According to r2SCAN, Cu2MnSnSe2S2 (C2) (at 300 K) has a lattice contribution to the thermal conductivity along a within one grain of size 100 nm of 2.0 W/mK, a κL along b in a single 100 nm grain of 2.2 W/mK and a lattice thermal conductivity κL of an individual 100 nm crystallite along the c axis of 2.2 W/mK. According to r2SCAN+rVV10, As2Ba2Ge (#14) (at a temperature of 300 K) has a lattice contribution to the thermal conductivity along a within one grain of size 100 nm of 1.2 W/mK, a κL along b in a single 100 nm grain of 1.3 W/mK and a lattice thermal conductivity κL of an individual 100 nm crystallite along the c axis of 1.3 W/mK. According to r2SCAN, ZnGeO3 (C2/c) (at 300 K) has a lattice contribution to the thermal conductivity along a within one grain of size 100 nm of 2.6 W/mK, a κL along b in a single 100 nm grain of 2.2 W/mK and a lattice thermal conductivity κL of an individual 100 nm crystallite along the c axis of 3.9 W/mK. At the r2SCAN level, Cu2PO4 (P-1) (at 300 K) shows a lattice contribution to the thermal conductivity along a within one grain of size 100 nm of 2.1 W/mK, a κL along b in a single 100 nm grain of 0.99 W/mK and a lattice thermal conductivity κL of an individual 100 nm crystallite along the c axis of 1.0 W/mK. At the r2SCAN level, CaO6Sn2Sr (#31) (at a temperature of 300 K) shows a lattice contribution to the thermal conductivity along a within one grain of size 100 nm of 3.3 W/mK, a κL along b in a single 100 nm grain of 3.4 W/mK and a lattice thermal conductivity κL of an individual 100 nm crystallite along the c axis of 3.3 W/mK. According to r2SCAN+rVV10, Al2As4Sr3 (#15) (at a temperature of 600 K) has a lattice contribution to the thermal conductivity along a within one grain of size 100 nm of 0.90 W/mK, a κL along b in a single 100 nm grain of 1.0 W/mK and a lattice thermal conductivity κL of an individual 100 nm crystallite along the c axis of 0.78 W/mK. According to r2SCAN, Ca2O6PtRh (#12) (at a temperature of 600 K) has a lattice contribution to the thermal conductivity along a within one grain of size 100 nm of 3.4 W/mK, a κL along b in a single 100 nm grain of 13 W/mK and a lattice thermal conductivity κL of an individual 100 nm crystallite along the c axis of 5.1 W/mK. At the r2SCAN+rVV10 level, BiCdClO2 (#11) (at a temperature of 300 K) shows a lattice contribution to the thermal conductivity along a within one grain of size 100 nm of 0.82 W/mK, a κL along b in a single 100 nm grain of 3.2 W/mK and a lattice thermal conductivity κL of an individual 100 nm crystallite along the c axis of 1.8 W/mK. At the r2SCAN level, Ga2Se6Zn3 (#146) (at a temperature of 600 K) shows a lattice contribution to the thermal conductivity along a within one grain of size 100 nm of 1.6 W/mK, a κL along b in a single 100 nm grain of 1.6 W/mK and a lattice thermal conductivity κL of an individual 100 nm crystallite along the c axis of 1.9 W/mK. At the r2SCAN level, As2O7Zn2 (#15) (at a temperature of 300 K) shows a lattice contribution to the thermal conductivity along a within one grain of size 100 nm of 1.6 W/mK, a κL along b in a single 100 nm grain of 2.0 W/mK and a lattice thermal conductivity κL of an individual 100 nm crystallite along the c axis of 2.3 W/mK. According to r2SCAN, CuInS4Si (#82) (at a temperature of 600 K) has a lattice contribution to the thermal conductivity along a within one grain of size 100 nm of 1.7 W/mK, a κL along b in a single 100 nm grain of 1.7 W/mK and a lattice thermal conductivity κL of an individual 100 nm crystallite along the c axis of 2.3 W/mK. At the r2SCAN level, Dy3GaNiS7 (#173) (at a temperature of 600 K) shows a lattice contribution to the thermal conductivity along a within one grain of size 100 nm of 0.69 W/mK, a κL along b in a single 100 nm grain of 0.69 W/mK and a lattice thermal conductivity κL of an individual 100 nm crystallite along the c axis of 1.1 W/mK. At the r2SCAN level, F6GaRu (#148) (at a temperature of 300 K) shows a lattice contribution to the thermal conductivity along a within one grain of size 100 nm of 7.8 W/mK, a κL along b in a single 100 nm grain of 7.8 W/mK and a lattice thermal conductivity κL of an individual 100 nm crystallite along the c axis of 11 W/mK. According to r2SCAN+U+rVV10, Cl6CrIn (#5) (at a temperature of 300 K) has a lattice contribution to the thermal conductivity along a within one grain of size 100 nm of 3.0 W/mK, a κL along b in a single 100 nm grain of 2.9 W/mK and a lattice thermal conductivity κL of an individual 100 nm crystallite along the c axis of 0.90 W/mK. According to r2SCAN+U, Al3CoO6 (#146) (at a temperature of 600 K) has a lattice contribution to the thermal conductivity along a within one grain of size 100 nm of 10 W/mK, a κL along b in a single 100 nm grain of 10 W/mK and a lattice thermal conductivity κL of an individual 100 nm crystallite along the c axis of 11 W/mK. According to r2SCAN+rVV10, MgPRb (#129) (at a temperature of 600 K) has a lattice contribution to the thermal conductivity along a within one grain of size 100 nm of 2.0 W/mK, a κL along b in a single 100 nm grain of 2.0 W/mK and a lattice thermal conductivity κL of an individual 100 nm crystallite along the c axis of 0.62 W/mK. According to r2SCAN+U, Ni2PdF8 (C2/m) (at 300 K) has a lattice contribution to the thermal conductivity along a within one grain of size 100 nm of 3.3 W/mK, a κL along b in a single 100 nm grain of 4.3 W/mK and a lattice thermal conductivity κL of an individual 100 nm crystallite along the c axis of 3.3 W/mK. According to r2SCAN, O3SeZn (#14) (at a temperature of 300 K) has a lattice contribution to the thermal conductivity along a within one grain of size 100 nm of 2.2 W/mK, a κL along b in a single 100 nm grain of 1.7 W/mK and a lattice thermal conductivity κL of an individual 100 nm crystallite along the c axis of 2.1 W/mK. According to r2SCAN+U, BaCo3O6 (C2/m) (at 300 K) has a lattice contribution to the thermal conductivity along a within one grain of size 100 nm of 29 W/mK, a κL along b in a single 100 nm grain of 26 W/mK and a lattice thermal conductivity κL of an individual 100 nm crystallite along the c axis of 4.7 W/mK. According to r2SCAN, F6GeZn (#148) (at a temperature of 600 K) has a lattice contribution to the thermal conductivity along a within one grain of size 100 nm of 2.3 W/mK, a κL along b in a single 100 nm grain of 2.3 W/mK and a lattice thermal conductivity κL of an individual 100 nm crystallite along the c axis of 3.0 W/mK. At the r2SCAN level, NO2SrTa (#9) (at a temperature of 300 K) shows a lattice contribution to the thermal conductivity along a within one grain of size 100 nm of 4.2 W/mK, a κL along b in a single 100 nm grain of 3.4 W/mK and a lattice thermal conductivity κL of an individual 100 nm crystallite along the c axis of 4.0 W/mK. At the r2SCAN level, marcasite-type OsP2 (#58) (at a temperature of 300 K) shows a lattice contribution to the thermal conductivity along a within one grain of size 100 nm of 15 W/mK, a κL along b in a single 100 nm grain of 16 W/mK and a lattice thermal conductivity κL of an individual 100 nm crystallite along the c axis of 18 W/mK. At the r2SCAN+rVV10 level, CaMgP2Sr (#36) (at a temperature of 300 K) shows a lattice contribution to the thermal conductivity along a within one grain of size 100 nm of 3.1 W/mK, a κL along b in a single 100 nm grain of 1.6 W/mK and a lattice thermal conductivity κL of an individual 100 nm crystallite along the c axis of 2.4 W/mK. At the r2SCAN level, BaTiSi3O9 (P-6c2) (at 300 K) shows a lattice contribution to the thermal conductivity along a within one grain of size 100 nm of 1.9 W/mK, a κL along b in a single 100 nm grain of 1.9 W/mK and a lattice thermal conductivity κL of an individual 100 nm crystallite along the c axis of 3.8 W/mK. At the r2SCAN level, β-MoO3 (P21/c) (at 300 K) shows a lattice contribution to the thermal conductivity along a within one grain of size 100 nm of 3.7 W/mK, a κL along b in a single 100 nm grain of 3.5 W/mK and a lattice thermal conductivity κL of an individual 100 nm crystallite along the c axis of 6.7 W/mK. At the r2SCAN+U level, CrF6Si (#2) (at a temperature of 300 K) shows a lattice contribution to the thermal conductivity along a within one grain of size 100 nm of 3.5 W/mK, a κL along b in a single 100 nm grain of 2.9 W/mK and a lattice thermal conductivity κL of an individual 100 nm crystallite along the c axis of 4.7 W/mK. According to r2SCAN+U, MnSnSb2O8 (Cmmm) (at 600 K) has a lattice contribution to the thermal conductivity along a within one grain of size 100 nm of 8.5 W/mK, a κL along b in a single 100 nm grain of 5.3 W/mK and a lattice thermal conductivity κL of an individual 100 nm crystallite along the c axis of 9.5 W/mK. At the r2SCAN level, In4MgMnS8 (#160) (at a temperature of 300 K) shows a lattice contribution to the thermal conductivity along a within one grain of size 100 nm of 2.3 W/mK, a κL along b in a single 100 nm grain of 2.3 W/mK and a lattice thermal conductivity κL of an individual 100 nm crystallite along the c axis of 2.3 W/mK. According to r2SCAN+rVV10, Bi2CaCs2Eu (#115) (at a temperature of 300 K) has a lattice contribution to the thermal conductivity along a within one grain of size 100 nm of 0.91 W/mK, a κL along b in a single 100 nm grain of 0.91 W/mK and a lattice thermal conductivity κL of an individual 100 nm crystallite along the c axis of 0.50 W/mK. According to r2SCAN, FeSSe (#31) (at a temperature of 600 K) has a lattice contribution to the thermal conductivity along a within one grain of size 100 nm of 12 W/mK, a κL along b in a single 100 nm grain of 7.6 W/mK and a lattice thermal conductivity κL of an individual 100 nm crystallite along the c axis of 8.2 W/mK. At the r2SCAN+U level, NbO6SnTi (#163) (at a temperature of 300 K) (remark: metallic, and in good metals electrons carry most of the heat; the lattice part leaves out scattering by electrons, so may be too high) shows a lattice contribution to the thermal conductivity along a within one grain of size 100 nm of 4.2 W/mK, a κL along b in a single 100 nm grain of 4.2 W/mK and a lattice thermal conductivity κL of an individual 100 nm crystallite along the c axis of 3.0 W/mK. At the r2SCAN+U level, CoPtIrO6 (P-31c) (at 300 K) shows a lattice contribution to the thermal conductivity along a within one grain of size 100 nm of 8.7 W/mK, a κL along b in a single 100 nm grain of 8.7 W/mK and a lattice thermal conductivity κL of an individual 100 nm crystallite along the c axis of 4.3 W/mK.